According to r2SCAN, orthorhombic CoPTi2 [Amm2, no. 38] has a density of states within about 0.2 eV of the Fermi level of 1.086 states/eV per atom, a mean Fermi velocity of 2.060 10⁵ m/s, a Drude plasma energy (mean over directions) of 3.342 eV and a resistivity times mean free path, ρλ (mean over directions) of 10.37 10⁻¹⁶ Ω m².

According to LDA (VWN), tetragonal Fe4Si3Zr [P4/mmm, no. 123] has a density of states within about 0.2 eV of the Fermi level of 0.385 states/eV per atom.

According to r2SCAN+rVV10, trigonal F6LiMoTl [P312, no. 149] has a density of states within about 0.2 eV of the Fermi level of 0.600 states/eV per atom, a spin polarisation near the Fermi level of 100 % and a largest spin moment on one atom of 1.297 μB.

According to r2SCAN, tetragonal iridium dioxide [P4_2/mnm, no. 136] has a density of states within about 0.2 eV of the Fermi level of 0.479 states/eV per atom, a Drude plasma energy (mean over directions) of 3.900 eV, a Drude plasma energy (in the basal plane) of 4.218 eV, a Drude plasma energy (along c) of 3.172 eV, a resistivity times mean free path, ρλ (mean over directions) of 12.09 10⁻¹⁶ Ω m² and a resistivity times mean free path, ρλ (in the basal plane) of 10.77 10⁻¹⁶ Ω m².